DFT results

Compound	System	Theory	Remark	Result
the reaction SiFI2* → SiFI* + I* on Si-terminated hexagonal MoSi2(10-11)	-	harmonic transition-state theory on optB88-vdW//rev-vdW-DF2	the same calculation in rev-vdW-DF2 missed its lab check on barriers; the surface itself rearranges	log10 of the site-normalized backward rate constant in s⁻¹ at unit coverages, 300 °C 4.7
SiIN(CH<sub>3</sub>)<sub>2</sub>(ads) → N(CH<sub>3</sub>)<sub>2</sub>(ads) + SiI(ads) on NbSi<sub>2</sub>(10-12) with Si termination	-	harmonic transition-state theory on RPBE//rev-vdW-DF2	a pose with a barely broken bond is lower	log10 of the site-normalized backward rate constant in s⁻¹ at unit coverages, 300 °C 7.1
the reaction ZnO* → Zn* + O* on Ru(0001)	-	harmonic transition-state theory on rev-vdW-DF2	this method missed its lab check on barriers; no saddle, as the path falls straight to the products; a reactant or product has no intact minimum	log10 of the site-normalized backward rate constant in s⁻¹ at unit coverages, 300 °C 7.9
elementary step HCOOH* → HCO* + OH* on Rh(111) at an Cl precoverage of 6.0 nm⁻²	1.01 nm² of surface per periodic cell	harmonic transition-state theory on RPBE//rev-vdW-DF2	the barrier may be too high, as the path starts above the reactants' lowest state	log10 of the site-normalized backward rate constant in s⁻¹ at unit coverages, 300 °C 7.8; base-10 logarithm of the reaction probability per incident gas molecule at 300 °C, if not blocked by the layer -17.9
I2* → 2 I* on Al/Ni-terminated NiAl(110)	-	harmonic transition-state theory on optB88-vdW//rev-vdW-DF2	the same calculation in rev-vdW-DF2 missed its lab check on barriers; no saddle, as the path falls straight to the products; a reactant or product has no intact minimum	log10 of the site-normalized backward rate constant in s⁻¹ at unit coverages, 300 °C 5.9
SiH<sub>3</sub>N(C(CH<sub>3</sub>)(NCH<sub>3</sub>))(CH<sub>3</sub>)* → Me-amd* + SiH<sub>3</sub>* on the Ir(111) surface	Me-amd: N,N'-dimethylacetamidinate	harmonic transition-state theory on RPBE//rev-vdW-DF2	it probably has a faster way to split; only an estimate, as no saddle converged; a reactant or product has no intact minimum	log10 of the site-normalized backward rate constant in s⁻¹ at unit coverages, 300 °C 2.8
reaction Mo((CH3)3CN)(N(CH3)2)* → Mo((CH3)3CN)* + N(CH3)2* on Mo(321)	-	harmonic transition-state theory on optB88-vdW//rev-vdW-DF2	the same calculation in rev-vdW-DF2 missed its lab check on barriers	log10 of the site-normalized backward rate constant in s⁻¹ at unit coverages, 300 °C 2.0
the reaction Si3H8* → SiH3SiH2SiH2* + H* on Si-terminated C49-TiSi2(021) (axes a < c < b)	-	harmonic transition-state theory on optB88-vdW//rev-vdW-DF2	the same calculation in rev-vdW-DF2 missed its lab check on barriers; the barrier may be too low, as DFT didn't follow the whole path	log10 of the site-normalized backward rate constant in s⁻¹ at unit coverages, 300 °C 4.8; log10 of the reactive sticking coefficient at 300 °C -0.1